PBE run on Ge2SiN4 (Imma, orthorhombic), -3% isotropic strain within the (001) plane finished: hole mass (harmonic mean over directions) = 0.956 m_e, mean in-plane stress, positive in tension = -14.37 GPa
LDA run on GeBr4 (P21/c, monoclinic) (remark: doubtful) finished: hole mass (harmonic mean over directions) = 3.238 m_e
LAK run on Pb2ZrSnO6 (Cm, monoclinic), +1.2% isotropic strain within the (001) plane (remark: doubtful) finished: hole mass (harmonic mean over directions) = 0.749 m_e
PBE run on BaCa2Ti3O9 (Cmmm) (remark: doubtful) finished: hole mass (harmonic mean over directions) = 1.191 m_e
PBE run on InAl2P2Sb (P3m1, trigonal) finished: hole mass (harmonic mean over directions) = 0.211 m_e, shear modulus (Hill average) = 33.56 GPa, Young's modulus (Hill average) = 85.03 GPa, elastic constant C11 = 111.0 GPa, elastic constant C12 = 37.61 GPa
r²SCAN run on In2Ga3AlP6 (P3m1) finished: hole mass (harmonic mean over directions) = 0.275 m_e
revPBE+D3(BJ) run on Sb2SSeTe (R3m), +1.5% biaxial strain in the (0001) plane finished: hole mass (harmonic mean over directions) = 0.198 m_e
PBEsol run on CdMnSeTe (R3m), +2% uniaxial strain along [0001], other dimensions held (remark: not the ground state) finished: hole mass (harmonic mean over directions) = 0.109 m_e, largest spin moment on one atom = 4.263 μB, energy relative to the unstrained cell = 2.261 meV/atom, uniaxial stress, positive in tension = 1.341 GPa
PBE run on ordered Al0.75In0.25P (P-43m, cubic), (001) biaxial strain, ε∥ = +1%, ε⊥ = 0 finished: hole mass (harmonic mean over directions) = 0.338 m_e
revPBE run on NaLaZr2O6 (Amm2, orthorhombic) finished: hole mass (harmonic mean over directions) = 1.518 m_e
PBE+D3(BJ) run on Mo2Se3Te (P3m1) finished: hole mass (harmonic mean over directions) = 1.164 m_e
PBE+D3(BJ) run on K2CdH2Br2 (P4/mmm, tetragonal) finished: hole mass (harmonic mean over directions) = 0.483 m_e